Calculated properties

a-In-Ga-Zn-O (In:Ga:Zn = 1:3:2) containing an O_i defect, peroxide-type site, coordination in charge state 0: O_a (Ga 1.92 Å, Zn 2.12 Å), O_b (Ga 1.89 Å, Zn 2.00 Å) by HSE06 (relaxed in HSE06) (remark: a learned potential made the glass; not checked against measurements, and a related check on crystals missed; one site in one model) → effective correlation energy U_eff -0.77 eV
decomposition of surface-bound Al(N(CH3)3) to an adsorbed aluminum atom and adsorbed N(CH3)3 on the cobalt (0001) surface by optB88-vdW//rev-vdW-DF2 (remark: the same calculation in rev-vdW-DF2 missed its lab check) → intrinsic activation energy of the surface step, from the adsorbed reactant 0.89 eV
tetragonal (P42/nmc) HfO2 with Zr on 50% of the cation sites, with the dopants filling adjacent cation planes in turn, normal to the polar phase's a axis, stress-free, Hf16Zr16O64 cell by r2SCAN (remark: the same calculation in r2SCAN+rVV10 missed its lab check) → E − E_Pca2_1 56.7 meV per formula unit
BN [F-43m], point defect S_{N}, charge state +1, free-carrier scattering neglected, defect concentration 1 × 10²⁰ cm⁻³, T = 300 K, RTA by PBEsol (partly with r2SCAN force constants) + T-matrix and Boltzmann transport (remark: the same calculation in r2SCAN missed its lab check on dopants that give free carriers; the defect's scattering is probably a little low) → frequency up to which the spectral thermal conductivity integrates to 50% of κ_lat 7.6 THz, MFP at the 50% point of the phonon thermal conductivity accumulation function 420 nm